Calculated properties

With GLLB-SC, we obtain for ordered In₀.₅Al₀.₅N in P3m1, No. 156 (under 2.5 GPa) a calculated Eg^dir of 2.099 eV. Measurements on In0.5Al0.5N (alloy, wurtzite, P63mc) find an optical gap of 2.56 eV (film, sputtered on sapphire, degenerate n-type 10^20-10^21 cm-3, Burstein-Moss shifted).

Calculations on AgSrTeCl in P4/nmm, No. 129 with SCAN0 yield a calculated Eg^dir of 3.248 eV.

With DSH, we obtain for Cd₃Mg₂S₄Se in R3m, No. 160 ((101̄0) in-plane biaxial strain of +1.5%, no out-of-plane cell relaxation) a calculated Eg^dir of 2.608 eV.

Calculations on Cd₃HgSTe₃ in P3m1, No. 156 with HSE yield a calculated Eg^dir of 0.640 eV and a harmonic average of the effective mass of holes over crystal directions of 0.188 m₀.

With r²SCAN, we obtain for Al₂GaScN₄ in Pmm2, No. 25 ((001) in-plane biaxial strain of +2%) a calculated Eg^dir of 3.205 eV.

With HSE, we obtain for Zn₃BeTe₄ in P4̄m2, No. 115 a calculated Eg^dir of 2.651 eV.

Calculations on cubic indium(III) nitride ((001) in-plane biaxial strain of -2.4%) with r2SCANh yield a calculated Eg^dir of 0.406 eV. In the lab, unstrained InN (zincblende, F-43m) shows a band gap of 0.61 eV (direct).

With optB86b-vdW, we obtain for In2Ga2Se3Te in R3m a calculated Eg^dir of 0.475 eV.

With HSE, we obtain for strontium triarsenide in C2/m, No. 12 (fixed SrP₃ cell) a calculated Eg^dir of 1.156 eV.

Calculations on PtSiS in Pca2₁, No. 29 (under 5 GPa) with PBEsol+SOC yield a calculated Eg^dir of 1.557 eV.

With TASK, we obtain for Zr2N2Se in P63/mmc (at 12 GPa) a calculated Eg^dir of 2.261 eV.

Calculations on Cs2KRbAu4Se4 in Imm2 (-2% uniaxial strain along [100]) with HSE yield a calculated Eg^dir of 2.881 eV.

With DFT-LDA, we obtain for Ga₂ZnSeSTe₂ in P1, No. 1 a calculated Eg^dir of 1.248 eV.

With GGA-PBEsol, we obtain for CdZn2O3 in P31m a calculated Eg^dir of 0.153 eV.

Calculations on α-zinc pyrovanadate in C2/c, No. 15 ([010]–[100] shear strain: +1.5%) with r²SCAN yield a calculated Eg^dir of 2.891 eV.

Calculations on Mo₂YLaN₆ in Pm, No. 6 (+1.2% [001] uniaxial strain) with HSE yield a calculated Eg^dir of 2.212 eV.